Calculated properties

* L12 Rh3Ta (space group Pm-3m), structure optimized with r2SCAN: r²SCAN ρ₀λ product (constant mean free path approximation) 9.98 ×10⁻¹⁶ Ω m²
* a-SiCN:H with 21 at.% H (modeled as Si46N32C26H28), reaction Si-H + HF → Si-F + H2 of one molecule with one Si-H bond, at one 1.49 Å bond picked as typical, with the attacked Si bonded to H at 1.49, N at 1.87, C at 1.88 and C at 1.98 Å, and the leaving H to 1 Si: r2SCAN+rVV10 (remark: barely checked against measurements; the glass is a bond-switching model; this glass's gap and easiest reactions may be those of defects; probably about 0.2 eV too low, to judge by coupled cluster on molecules) saddle-point energy (isolated molecule + pristine glass taken as zero) 1.09 eV, barrier height from the molecule's lowest-energy configuration adjacent to the bond 1.59 eV
* single Mo adatom on Cu(111) with 0.25 ML Mg substituted into the top layer: GGA-PBEsol (remark: the same calculation in r2SCAN+rVV10 missed its lab check on metal adatoms; the added element's arrangement is assumed) adatom binding energy relative to the free atom (negative = bound) -3.212 eV
* loss of one H atom from adsorbed CH3CO to the Ir(211) surface, leaving CH2CO* and H*: optB88-vdW//rev-vdW-DF2 (remark: the same calculation in rev-vdW-DF2 missed its lab check) intrinsic activation energy of the surface step, from the adsorbed reactant 1.11 eV
* bare (-111) surface of monoclinic ZrO2, C atom (bonded to H, O and 2 C) of intact adsorbed iPrOH, 0.75 nm⁻² coverage: HSE06 ΔSCF on r2SCAN+rVV10 geometries (remark: not checked against measurements) core-level C 1s binding-energy shift (relative to C bonded to H, O and 2 C in gaseous iPrOH) -0.43 eV
* wurtzite AlN (space group P63mc), B on Al's site next to Mg on Al's site, in its lowest form at each charge: DD-r2SCAN (remark: not checked against measurements) transition level ε(+/0) measured from the VBM 0.72 eV, rate of change with pressure of E_T − E_V for the (+1/0) level -8 meV/GPa, d(E_C − E_T)/dp, +1/0 level 51 meV/GPa
* polar Pca2₁ phase of HfO2 with 3.12 cat.% Al and 3.12 cat.% Nb, cell and ions relaxed to zero stress, single Hf30AlNbO64 SQS cell, single-domain state, 1 along the long axis, 3 along P measured from the fluorite phase: DFT-LDA (remark: not checked against measurements) piezoelectric charge constant d33 -2.5 pm/V, piezoelectric charge constant d31 -2.4 pm/V, piezoelectric charge constant d32 -1.8 pm/V, piezoelectric charge constant d15 -2.5 pm/V, piezoelectric charge constant d24 7.9 pm/V, clamped-film piezoelectric coefficient d33,f along c -3.83 pm/V
* hydrogen-passivated germanium (111) surface, reaction SiH2Cl2(g) + H* → SiH2Cl* + HCl(g) (exchange with a surface group; the two bonds swap partners) at a surface Ge atom, periodic surface cell, 1.25 nm²: transition-state theory on r2SCAN+rVV10 (remark: not checked against measurements) lg(r/s⁻¹) per free surface site, gas → TS, 1 Torr, 300 °C -13.1, lg(r/s⁻¹) per free surface site, gas → TS, 1 Torr, 400 °C -10.8, lg(r/s⁻¹) per free surface site, gas → TS, 1 Torr, 500 °C -9.1, log k (base 10, s⁻¹) referenced to the adsorbed state, T = 300 °C -3.9, log k (base 10, s⁻¹) referenced to the adsorbed state, T = 400 °C -1.4
* near-interface oxygen vacancy in a-Al2O3/a-In3GaZn2O8, 0.4 Å from interface 2 in a-Al2O3, coordinated by 2 Al and 2 Zn, E_F at the a-In3GaZn2O8 VBM, chemical potential referenced to O2 molecules: r²SCAN (remark: one site in one model; not checked against measurements) E_form(q = +1) 4.26 eV, E_form(q = 0) 5.58 eV
* aluminum (space group Fm-3m), constant hydrostatic P = 4 GPa, tension ∥ [100], other σ_ij relaxed, σ and ε referenced to the state under P alone: r²SCAN [010] lateral strain at a longitudinal tensile strain of 1% -0.3 %, [010] lateral strain at a longitudinal tensile strain of 2.5% -0.7 %, [010] lateral strain at a longitudinal tensile strain of 5% -1.4 %, [010] lateral strain at a longitudinal tensile strain of 7.5% -1.9 %, [010] lateral strain at a longitudinal tensile strain of 10% -2.4 %, [010] lateral strain at a longitudinal tensile strain of 12.5% -2.8 %
* gas-phase ion-pair formation e⁻ + Hf(NH2)(NMe2) → Hf(NH2)⁺ + NMe2⁻ + e⁻: r2SCAN-D4//ωB97X-D3(BJ) (remark: not checked against measurements) thermochemical threshold E_th(0 K) 9.48 eV
* dissociative electron ionisation of isolated As(CF3) (products: As, CF3⁺, 2 e⁻): ωB97M-V//ωB97X-D3(BJ) (remark: not checked against measurements) thermochemical threshold E_th(0 K) 11.32 eV
* non-crystalline Ta2O5 with 4.7 surface OH groups per square nanometer, reaction OH* + BuPO3H2 → O2P(OH)Bu* + H2O (BuPO3H2 = butylphosphonic acid), at a gas pressure of 10 Pa, in a 1.27 nm² simulation cell: transition-state theory on rev-vdW-DF2//r2SCAN+rVV10 (remark: this method missed its lab check on sticking probabilities; a higher saddle may lie on the way; a lower path may exist; one patch of a glass that a learned potential made; the slab has a lower form; with estimated vibrations) Arrhenius activation energy of the reaction from the adsorbed state at 250 °C 0.17 eV, log10(k/s⁻¹) from the adsorbed state at 250 °C 11.9, log10 of the reverse rate constant in s⁻¹ at 250 °C 12.5, log10 γ (γ = reaction probability per collision) at 250 °C 0.0
* am-InGaZnO4, In atom (bonded to 6 O; 3.94 Å from the defect) at an O vacancy (charge 0; the missing O was bonded to 2 Ga and 1 Zn; nearest metals Ga at 1.6 Å, Zn at 1.6 Å, Ga at 1.7 Å, Zn at 3.1 Å and In at 3.3 Å): LAK on r2SCAN geometries (remark: such values missed their lab check, which had only other elements; a learned potential made the glass) indium-115 quadrupolar coupling C_Q -210 MHz
* the gas-phase silylation TaCl5 + SiH4 → Ta(SiH3)Cl4 + HCl: PW6B95-D3(BJ)//ωB97X-D3(BJ) (remark: not checked against measurements) enthalpy change of the reaction at 298 K 118.9 kJ mol⁻¹
* gas-phase reaction SiHCl3 + CH3CH(CH3)OH → SiCl3OCH(CH3)2 + H2: PW6B95-D3(BJ)//ωB97X-D3(BJ) enthalpy change of the reaction at 298 K -107.7 kJ mol⁻¹
* polar orthorhombic (Pca21) Hf0.5Zr0.5O2 with Sc on 6.25% of the cation sites and F on 3.12% of the anion sites, stress-free, one quasi-random Hf15Zr15Sc2O62F2 cell, uniform polarization reversal with oxygen crossing the cation planes, through Pbcm: r²SCAN (remark: not checked against measurements) polarization switching barrier 151.7 meV per formula unit, E_reversed − E_initial (dopants fixed in place) 1.0 meV per formula unit, P_s along c (ΔP/2) 66.7 μC cm⁻²
* rearranged form of amorphous Si3N4 with F and NH, after replacing 0.9 N per nm² by 3 F each, 1.16 nm^2 surface supercell: HSE06//r2SCAN+rVV10 (remark: one patch of a glass that a learned potential made) ΔV_vac relative to the unmodified surface, referenced to the bulk-like potential in the slab interior 0.27 eV
* B2 nickel monoaluminide, Cr at the Ni position (Cr_Ni): GGA-PBEsol (remark: not checked against measurements) ΔE_f at a hydrostatic volume change ΔV/V_0 = -1.5% 61 meV, ΔE_f at a hydrostatic volume change ΔV/V_0 = +1.5% -62 meV, E_f(ε) − E_f(0) for biaxial strain ε = +2% in the (001) plane -88 meV, ΔE^f (σ ∥ [100], ε = -1%) 6 meV, ΔE^f (σ ∥ [100], ε = +1%) -11 meV
* wurtzite-type AlN with calcium substituted on 16.7% and titanium on 16.7% of the cation sites, (0001) thin film under +3% biaxial strain, one quasirandom Al32Ca8Ti8N48 supercell: r²SCAN (remark: the same calculation in r2SCAN+rVV10 missed its lab check) in-plane optical dielectric constant (perpendicular to c) 5.22, optical dielectric constant along the c-axis 5.42
* HZO (space group Pc), Al at the Hf position (Al_Hf), polar orthorhombic phase, Hf and Zr in alternate (001) planes, charge +1, spin 1, about C1 symmetry, nucleus: Zr with 7 O at 2.04 to 2.29 Å, 3.8 Å from the atom with the most spin: r2SCAN on HSE06 geometries (remark: a lower, rearranged state exists) quadrupolar coupling constant of ⁹¹Zr -15.7 MHz, Voronoi atomic spin population ρ -0.008 electrons
* bixbyite indium oxide, vacancy–vacancy complex (V_O–V_O), total spin moment of 1 μB in the +3 charge state and 0 μB in the +2 charge state, with a metastable structure in the +3 charge state: r²SCAN (remark: one charge is never the lowest (negative U); the pair isn't bound at some charges; this method missed its lab check) transition level ε(3+/2+) measured from the VBM 0.52 eV, transition level ε(3+/2+) measured down from the CBM 1.15 eV
* tungsten carbide (space group P-6m2), shear displacement of 1/3[11-20] across the (0001) slip plane: RPBE on r2SCAN geometries (remark: not checked against measurements) unstable stacking-fault energy, relaxed only along the normal 4163 mJ/m²
* Σ17 (410)[001] symmetric tilt grain boundary in fluorite CoSi2: r2SCAN + Landauer transport (remark: this method missed its lab check on pure metals' clean boundaries; a lower structure may exist) RA product 1.75 fΩ m², 1 − T̄ (T̄ = mean electron transmission probability) 58.1 %, ballistic Landauer conductance per unit area 0.3326 ×10¹⁵ S/m²
* ZrO2 (polar orthorhombic Pca2₁) doped with Al on 6.25% of the cation sublattice and charge-balanced by vacancies on 1.56% of O sites, (111) film with ε_xx = ε_yy = +1% in the film plane, one quasirandom Zr30Al2O63 supercell, monodomain, index 1 for the long axis, index 3 for the polarization direction relative to fluorite: GGA-PBEsol (remark: not checked against measurements) piezoelectric coefficient e33 -1.24 C/m2, piezoelectric coefficient e31 -1.56 C/m2, piezoelectric coefficient e32 -2.02 C/m2, piezoelectric coefficient e15 -0.28 C/m2, piezoelectric coefficient e24 1.10 C/m2
* HfO2 (space group Pca21), vacancy of Hf next to interstitial H, in its lowest form at each charge: HSE (remark: not checked against measurements) min eig(P_ij), elastic dipole tensor, q = -1, E_F − E_VBM = 0 (positive for expansion) -1.7 eV, intermediate principal double-force moment of the defect (elastic dipole, positive = expansive), charge -1, Fermi level at the top of the valence band 7.8 eV, largest principal elastic dipole component, q = -1, Fermi level referenced to and set at the VBM (positive sign for lattice dilation) 15.1 eV
* gaseous PHBr2, name: dibromophosphine: PBE0-D3(BJ)//ωB97X-D3(BJ) (remark: not checked against measurements) adiabatic IP 9.22 eV, vertical electron affinity 0.18 eV, AEA 1.70 eV, E(neutral) − E(anion) at the anion's equilibrium geometry 3.75 eV
* α-cristobalite SiO2(101) with 4.9 single silanols per nm², Si atom (in C2H7O3Si; bonded to 3 O, and to O of the surface) of the adsorbed product of the step O-Si(nPr)(OMe)2* + H2O → O-Si(OH)(OMe)2* + C3H8 (earlier: Si(nPr)(OMe)3 binds at O-H and loses OMe as MeOH), coverage 0.61 per nm²: r2SCAN+rVV10 (remark: the product may have lower forms) shortest Si–O bond length 1.61 angstrom, largest bond length d(Si–O) 1.64 angstrom, d(Si–O_surf) 1.62 angstrom, Δz above the uppermost heavy atom of the adsorbate-free surface 1.1 angstrom
* metal-insulator-metal stack of monoclinic (010) ZrO2 with (001) TiN electrodes and an additional oxygen dose of 5.5 × 10¹⁴ atoms/cm², O atom (bonded to 4 Zr at 2.16 to 2.46 Å; 2.8 Å from the defect's centre; 4.4 Å into the monoclinic ZrO2(010) from the electrode's outer plane) at Cl on O's site (2.1 Å into the monoclinic ZrO2(010) from the electrode's outer plane) in a stack: LAK ΔSCF on r2SCAN geometries (remark: atoms' shifts narrowly missed their lab check; one small model of the interface; the shift's zero is unsure by a few tenths of an eV) O 1s XPS chemical shift relative to the average binding energy 3–5.5 Å from the metal electrode in defect-free monoclinic ZrO2(010) 0.02 eV
* a-SiCN:H with 39 at.% H (modeled as Si36N22C28H54), one CO2 molecule, at the bottleneck of one simulation cell, centered 1.96 Å from the nearest atom of the unperturbed glass, shortest guest–host contact C···H 2.12 Å: rev-vdW-DF2 on r2SCAN+rVV10 geometries (remark: not checked against measurements; the glass is a bond-switching model; for the intact gas, which may also react with the glass) activation energy of permeability (peak of the lowest-barrier path across the glass, gas-phase reference) 0.42 eV, diffusion barrier (highest point on the lowest-barrier path through the glass, relative to the lowest-energy site) 0.70 eV
* reaction Ru(EtCp)(dmpd)* + O* → Ru(cyclo[C(CHCH3)CHCHCHCH])(dmpd)* + OH* on Ru(10-11), dmpd: 2,4-dimethylpentadienyl: harmonic transition-state theory on r2SCAN+rVV10//rev-vdW-DF2 (remark: the same calculation in rev-vdW-DF2 missed its lab check on barriers) log10 of the forward rate coefficient in s⁻¹ per surface site at 200 °C, for unit coverages of the reactants -3.3, log10 of the forward rate coefficient in s⁻¹ per surface site at 300 °C, for unit coverages of the reactants -0.3, log10 of the forward rate coefficient in s⁻¹ per surface site at 400 °C, for unit coverages of the reactants 1.7
* theta-TaN (space group P-6m2), averaged over orientations, single crystal with fully diffuse surfaces: RPBE + a Boltzmann size-effect model (remark: not checked against measurements; its bulk resistivity comes from a calculation that missed its lab check) 295 K resistivity of a square nanowire, 5 nm × 5 nm cross-section 474 μΩ·cm, 295 K resistivity of a square nanowire, 10 nm × 10 nm cross-section 261 μΩ·cm, 295 K resistivity of a square nanowire, 20 nm × 20 nm cross-section 152 μΩ·cm, 295 K resistivity of a square nanowire, 50 nm × 50 nm cross-section 83.2 μΩ·cm